PBE gives ZrGeSi4O12 (C222, No. 21) (remark: doubtful: it includes the strain energy of another functional's geometry) a mixing energy relative to ZrSi2O6 and GeSi2O6 in the C222 structure of 9.057 meV/atom.